{"compound": "monoclinic Co2Y3Ge4", "space_group": "C2/m, monoclinic", "method": "r2SCAN", "average volume of yttrium atoms by Bader partitioning [Å3]": 15.8, "average volume of cobalt atoms by Bader partitioning [Å3]": 18.0, "average volume of germanium atoms by Bader partitioning [Å3]": 23.2}
{"compound": "monoclinic IrNaRb3O4", "space_group": "C2/c, monoclinic", "method": "r2SCAN", "average volume of rubidium atoms by Bader partitioning [Å3]": 27.8, "average volume of sodium atoms by Bader partitioning [Å3]": 9.5, "average volume of iridium atoms by Bader partitioning [Å3]": 23.6, "average volume of oxygen atoms by Bader partitioning [Å3]": 17.4}
{"compound": "orthorhombic K5Rb7O6", "space_group": "Amm2, orthorhombic", "method": "r²SCAN+rVV10", "average volume of rubidium atoms by Bader partitioning [Å3]": 31.1, "average volume of potassium atoms by Bader partitioning [Å3]": 23.3, "average volume of oxygen atoms by Bader partitioning [Å3]": 23.9}
{"compound": "monoclinic Pt3Ta4S16", "space_group": "C2/m, monoclinic", "method": "r²SCAN+rVV10", "average volume of platinum atoms by Bader partitioning [Å3]": 15.6, "average volume of tantalum atoms by Bader partitioning [Å3]": 11.5, "average volume of sulfur atoms by Bader partitioning [Å3]": 22.0}
{"compound": "monoclinic CuZr2As", "space_group": "P21/m, monoclinic", "method": "r2SCAN", "average volume of zirconium atoms by Bader partitioning [Å3]": 15.6, "average volume of copper atoms by Bader partitioning [Å3]": 18.4, "average volume of arsenic atoms by Bader partitioning [Å3]": 22.5}
{"compound": "Y2Pd4AuGe3", "space_group": "P-4m2", "method": "r2SCAN", "average volume of yttrium atoms by Bader partitioning [Å3]": 15.8, "average volume of palladium atoms by Bader partitioning [Å3]": 19.9, "average volume of gold atoms by Bader partitioning [Å3]": 21.9, "average volume of germanium atoms by Bader partitioning [Å3]": 17.5}
{"compound": "tetragonal Zn2CeLaAs2O2", "space_group": "P4mm, tetragonal", "method": "r2SCAN", "average volume of lanthanum atoms by Bader partitioning [Å3]": 19.7, "average volume of cerium atoms by Bader partitioning [Å3]": 19.1, "average volume of zinc atoms by Bader partitioning [Å3]": 14.2, "average volume of arsenic atoms by Bader partitioning [Å3]": 28.1, "average volume of oxygen atoms by Bader partitioning [Å3]": 13.1}
{"compound": "monoclinic WMg2AgO6", "space_group": "P21/c, monoclinic", "method": "r2SCAN", "average volume of silver atoms by Bader partitioning [Å3]": 15.5, "average volume of magnesium atoms by Bader partitioning [Å3]": 4.9, "average volume of tungsten atoms by Bader partitioning [Å3]": 8.5, "average volume of oxygen atoms by Bader partitioning [Å3]": 13.2}
{"compound": "tetragonal Sn4Zn3PtBa2", "space_group": "P-4m2, tetragonal", "method": "r2SCAN", "average volume of barium atoms by Bader partitioning [Å3]": 27.2, "average volume of platinum atoms by Bader partitioning [Å3]": 27.4, "average volume of zinc atoms by Bader partitioning [Å3]": 19.5, "average volume of tin atoms by Bader partitioning [Å3]": 28.2}
{"compound": "orthorhombic Lu3Ge4", "space_group": "Cmcm, orthorhombic", "method": "r2SCAN", "average volume of lutetium atoms by Bader partitioning [Å3]": 15.6, "average volume of germanium atoms by Bader partitioning [Å3]": 24.4}
{"compound": "tetragonal Al8AgSc2", "space_group": "P4/mmm, tetragonal", "method": "r2SCAN", "average volume of scandium atoms by Bader partitioning [Å3]": 11.6, "average volume of silver atoms by Bader partitioning [Å3]": 30.9, "average volume of aluminum atoms by Bader partitioning [Å3]": 17.3}
{"compound": "orthorhombic NHS7", "space_group": "Pnma, orthorhombic", "method": "r²SCAN+rVV10", "average volume of nitrogen atoms by Bader partitioning [Å3]": 13.8, "average volume of hydrogen atoms by Bader partitioning [Å3]": 3.0, "average volume of sulfur atoms by Bader partitioning [Å3]": 25.2}
{"compound": "Ca2Pd5Zn5", "space_group": "Pmmm", "method": "r2SCAN", "average volume of calcium atoms by Bader partitioning [Å3]": 13.9, "average volume of palladium atoms by Bader partitioning [Å3]": 20.4, "average volume of zinc atoms by Bader partitioning [Å3]": 15.7}
{"compound": "trigonal NpNaRbF6", "space_group": "P-31c, trigonal", "method": "r²SCAN+U", "average volume of rubidium atoms by Bader partitioning [Å3]": 27.9, "average volume of sodium atoms by Bader partitioning [Å3]": 8.3, "average volume of neptunium atoms by Bader partitioning [Å3]": 17.1, "average volume of fluorine atoms by Bader partitioning [Å3]": 18.9}
{"compound": "monoclinic InPd2Y2", "space_group": "C2/c, monoclinic", "method": "r2SCAN", "average volume of yttrium atoms by Bader partitioning [Å3]": 16.6, "average volume of palladium atoms by Bader partitioning [Å3]": 25.2, "average volume of indium atoms by Bader partitioning [Å3]": 26.5}
{"compound": "cubic AlAg6Ba12", "space_group": "Im-3, cubic", "method": "r2SCAN", "average volume of barium atoms by Bader partitioning [Å3]": 38.8, "average volume of silver atoms by Bader partitioning [Å3]": 41.2, "average volume of aluminum atoms by Bader partitioning [Å3]": 68.8}